Simulation summary

| Compound | Space group | Theory | Remark | Result |
|---|---|---|---|---|
| MnSi2 | C2/m | r2SCAN meta-GGA | - | bulk modulus 205 GPa |
| CaBe4CN2 | Amm2 | diffusion Monte Carlo on cohesion (with LDA's fixed nodes, against r²SCAN) | - | correction by diffusion Monte Carlo to the cohesive energy -0.24 eV per atom |
| TlCd2AuS4 | I4/m | derived from AFQMC on cohesion (with the RPA's size correction) | - | correlation contribution to the cohesive energy 1.61 eV per atom |
| SrMn2Co2Al2Si2 | P4mm | r2SCAN meta-GGA | - | formation energy -0.38 eV per atom |
| TlFeO2 | P21 | r²SCAN+U | - | gain of the lowest order found, collinear or not, over the try's own 18.5 meV per magnetic atom; gain of a non-collinear order with the crystal held 14.5 meV per magnetic atom; angle between the nearest spins that lie on no one line 135 °; gain of a non-collinear order over the lowest collinear one 18.5 meV per magnetic atom; gain of a non-coplanar order over the lowest flat or collinear one 0.0 meV per magnetic atom; lead of the lowest order, collinear or not, over parallel spins 301 meV per magnetic atom |
| NiAlO2(OH)2 | Pmc21 | r²SCAN+U | the magnetic order is undecided | magnetic moment 0.00 μB per atom |
| YMoSe3 | P-1 | r²SCAN+rVV10 | - | volume 23.8 Å³ per atom |
| AgSn2Bi3 | R3m | r²SCAN+rVV10 | - | magnetic moment 0.00 μB per atom |